Simulation summary

Q: What does HSE06 with spin–orbit coupling give for n-type carriers in lanthanum dioxymonocyanamide (No. 164)?
A: The peak thermoelectric power factor per relaxation time at 300 K is 16 ×10¹⁰ W/(m K² s), the peak thermoelectric power factor per relaxation time at 600 K is 32 ×10¹⁰ W/(m K² s) and the peak thermoelectric power factor per relaxation time at 900 K is 40 ×10¹⁰ W/(m K² s).

Task: estimate the HSE06 with spin–orbit coupling result for n-type carriers in antimony trisulfide (No. 12).
Answer: S (900 K, doping 1e+18 cm⁻³) -584 μV K⁻¹, S (900 K, doping 1e+19 cm⁻³) -388 μV K⁻¹, S (900 K, doping 1e+20 cm⁻³) -206 μV K⁻¹ and S (900 K, doping 1e+21 cm⁻³) -63 μV K⁻¹